First-principles data

r2SCAN with spin–orbit coupling + Boltzmann transport with a constant mean free path predicts that rock-salt ScSe (Fm-3m) (r2SCAN structure) (remark: not checked against measurements; the lattice has imaginary phonons at 295 K in one or more functionals) has a transverse orbital magnetoresistance ratio averaged over three axes for field times mean free path of 100 T nm of 0.67 %, a transverse orbital magnetoresistance ratio averaged over three axes for field times mean free path of 1000 T nm of 12 %, a longitudinal orbital MR (three-axis average, field × mean free path = 100 T nm) of 0.40 % and a longitudinal orbital MR (three-axis average, field × mean free path = 1000 T nm) of 3.3 %. HSE06 + Boltzmann transport with a constant mean free path predicts that CaNi2As2 (I4/mmm) (r2SCAN structure) (remark: not checked against measurements) has a transverse orbital magnetoresistance ratio averaged over three axes for field times mean free path of 100 T nm of 0.70 %, a transverse orbital magnetoresistance ratio averaged over three axes for field times mean free path of 1000 T nm of 21 %, a longitudinal orbital MR (three-axis average, field × mean free path = 100 T nm) of 0.18 % and a longitudinal orbital MR (three-axis average, field × mean free path = 1000 T nm) of 6.9 %. LAK + Boltzmann transport with a constant mean free path gives YRh4B4 (P42/nmc) (r2SCAN structure) (remark: not checked against measurements) a transverse orbital magnetoresistance ratio averaged over three axes for field times mean free path of 100 T nm of 2.0 %, a transverse orbital magnetoresistance ratio averaged over three axes for field times mean free path of 1000 T nm of 39 %, a longitudinal orbital MR (three-axis average, field × mean free path = 100 T nm) of 1.1 % and a longitudinal orbital MR (three-axis average, field × mean free path = 1000 T nm) of 19 %. r2SCAN with spin–orbit coupling + Boltzmann transport with a constant mean free path gives Cr3Si-type SnMo3 (r2SCAN structure) (remark: not checked against measurements) a transverse orbital magnetoresistance ratio averaged over three axes for field times mean free path of 100 T nm of 1.7 %, a transverse orbital magnetoresistance ratio averaged over three axes for field times mean free path of 1000 T nm of 34 %, a longitudinal orbital MR (three-axis average, field × mean free path = 100 T nm) of 0.21 % and a longitudinal orbital MR (three-axis average, field × mean free path = 1000 T nm) of 2.7 %. r2SCAN + Boltzmann transport with a constant mean free path predicts that cubic Laves phase Al2Sr (r2SCAN structure) (remark: not checked against measurements) has a transverse orbital magnetoresistance ratio averaged over three axes for field times mean free path of 100 T nm of 1.3 %, a transverse orbital magnetoresistance ratio averaged over three axes for field times mean free path of 1000 T nm of 43 %, a longitudinal orbital MR (three-axis average, field × mean free path = 100 T nm) of 0.47 % and a longitudinal orbital MR (three-axis average, field × mean free path = 1000 T nm) of 9.4 %. r2SCAN + Boltzmann transport with a constant mean free path predicts that D019 Mg0.25Cd0.75 (r2SCAN structure) (remark: not checked against measurements) has a transverse orbital magnetoresistance ratio averaged over three axes for field times mean free path of 100 T nm of 5.3 %, a transverse orbital magnetoresistance ratio averaged over three axes for field times mean free path of 1000 T nm of 110 %, a longitudinal orbital MR (three-axis average, field × mean free path = 100 T nm) of 2.9 % and a longitudinal orbital MR (three-axis average, field × mean free path = 1000 T nm) of 41 %. r2SCAN + Boltzmann transport with a constant mean free path gives Ni3Hf (P63/mmc, hexagonal) (r2SCAN structure) (remark: not checked against measurements) a transverse orbital magnetoresistance ratio averaged over three axes for field times mean free path of 100 T nm of 1.4 %, a transverse orbital magnetoresistance ratio averaged over three axes for field times mean free path of 1000 T nm of 54 %, a longitudinal orbital MR (three-axis average, field × mean free path = 100 T nm) of 0.38 % and a longitudinal orbital MR (three-axis average, field × mean free path = 1000 T nm) of 8.4 %. r2SCAN + Boltzmann transport with a constant mean free path gives PdLa (Cmcm, orthorhombic) (r2SCAN structure, axes a < c < b) (remark: not checked against measurements) a transverse orbital magnetoresistance ratio averaged over three axes for field times mean free path of 100 T nm of 1.3 %, a transverse orbital magnetoresistance ratio averaged over three axes for field times mean free path of 1000 T nm of 31 %, a longitudinal orbital MR (three-axis average, field × mean free path = 100 T nm) of 0.72 % and a longitudinal orbital MR (three-axis average, field × mean free path = 1000 T nm) of 18 %. HSE06 + Boltzmann transport with a constant mean free path predicts that RhNbP (Pnma, orthorhombic) (r2SCAN structure, axes b < a < c) (remark: not checked against measurements) has a transverse orbital magnetoresistance ratio averaged over three axes for field times mean free path of 100 T nm of 1.9 %, a transverse orbital magnetoresistance ratio averaged over three axes for field times mean free path of 1000 T nm of 55 %, a longitudinal orbital MR (three-axis average, field × mean free path = 100 T nm) of 1.4 % and a longitudinal orbital MR (three-axis average, field × mean free path = 1000 T nm) of 31 %. PBEsol + Boltzmann transport with a constant mean free path predicts that InPdLi2 (F-43m, cubic) (r2SCAN structure) (remark: not checked against measurements) has a transverse orbital magnetoresistance ratio averaged over three axes for field times mean free path of 100 T nm of 0.41 %, a transverse orbital magnetoresistance ratio averaged over three axes for field times mean free path of 1000 T nm of 18 %, a longitudinal orbital MR (three-axis average, field × mean free path = 100 T nm) of 0.17 % and a longitudinal orbital MR (three-axis average, field × mean free path = 1000 T nm) of 6.2 %. r2SCAN + Boltzmann transport with a constant mean free path gives AuCu3-type Sn3Y (Pm-3m, cubic) (r2SCAN structure) (remark: not checked against measurements) a transverse orbital magnetoresistance ratio averaged over three axes for field times mean free path of 100 T nm of 2.5 %, a transverse orbital magnetoresistance ratio averaged over three axes for field times mean free path of 1000 T nm of 54 %, a longitudinal orbital MR (three-axis average, field × mean free path = 100 T nm) of 1.8 % and a longitudinal orbital MR (three-axis average, field × mean free path = 1000 T nm) of 25 %. r2SCAN with spin–orbit coupling + Boltzmann transport with a constant mean free path gives Ti2Pd3 (Cmcm) (r2SCAN structure, axes c < b < a) (remark: not checked against measurements) a transverse orbital magnetoresistance ratio averaged over three axes for field times mean free path of 100 T nm of 3.5 %, a transverse orbital magnetoresistance ratio averaged over three axes for field times mean free path of 1000 T nm of 76 %, a longitudinal orbital MR (three-axis average, field × mean free path = 100 T nm) of 1.7 % and a longitudinal orbital MR (three-axis average, field × mean free path = 1000 T nm) of 29 %. LAK + Boltzmann transport with a constant mean free path predicts that Cu2BaP4 (Fddd, orthorhombic) (r2SCAN structure, axes a < b < c) (remark: not checked against measurements) has a transverse orbital magnetoresistance ratio averaged over three axes for field times mean free path of 100 T nm of 1.6 %, a transverse orbital magnetoresistance ratio averaged over three axes for field times mean free path of 1000 T nm of 120 %, a longitudinal orbital MR (three-axis average, field × mean free path = 100 T nm) of 0.12 % and a longitudinal orbital MR (three-axis average, field × mean free path = 1000 T nm) of 3.0 %. HSE06 + Boltzmann transport with a constant mean free path predicts that CsCl-type CaHg (Pm-3m) (r2SCAN structure) (remark: not checked against measurements) has a transverse orbital magnetoresistance ratio averaged over three axes for field times mean free path of 100 T nm of 1.6 %, a transverse orbital magnetoresistance ratio averaged over three axes for field times mean free path of 1000 T nm of 31 %, a longitudinal orbital MR (three-axis average, field × mean free path = 100 T nm) of 0.33 % and a longitudinal orbital MR (three-axis average, field × mean free path = 1000 T nm) of 5.3 %. HSE06 + Boltzmann transport with a constant mean free path gives Pd2Y3Si3 (Cmcm, orthorhombic) (r2SCAN structure, axes a < b < c) (remark: not checked against measurements) a transverse orbital magnetoresistance ratio averaged over three axes for field times mean free path of 100 T nm of 1.3 %, a transverse orbital magnetoresistance ratio averaged over three axes for field times mean free path of 1000 T nm of 31 %, a longitudinal orbital MR (three-axis average, field × mean free path = 100 T nm) of 0.57 % and a longitudinal orbital MR (three-axis average, field × mean free path = 1000 T nm) of 9.7 %. PBEsol + Boltzmann transport with a constant mean free path gives PbPdLa (P-62m, hexagonal) (r2SCAN structure) (remark: not checked against measurements) a transverse orbital magnetoresistance ratio averaged over three axes for field times mean free path of 100 T nm of 1.0 %, a transverse orbital magnetoresistance ratio averaged over three axes for field times mean free path of 1000 T nm of 48 %, a longitudinal orbital MR (three-axis average, field × mean free path = 100 T nm) of 0.16 % and a longitudinal orbital MR (three-axis average, field × mean free path = 1000 T nm) of 2.9 %.